Computed values

A surface Si atom (bonded to 4 Ni and Si, and to P of the adsorbate; 0.1 Å above the adsorbate-free surface's top heavy atom; one of 2 alike) beside reacted PCl3 (split into Cl2P (on Ni and Si) and Cl (on Si)) on bare NiSi(010), in the setting Pnma, whose b is the shortest axis (coverage 0.89 per nm²) was studied in r2SCAN+rVV10 (remark: the thin slab distorts; the surface is metastable, as it has a lower form; other products may be lower), where its distance from Si to its nearest bonded Ni neighbour equals 2.26 Å, its d_max(Si–Ni) equals 2.43 Å, its Si-Si bond distance equals 2.46 Å and its interatomic distance of the Si-P bond (substrate to adsorbate) equals 2.34 Å.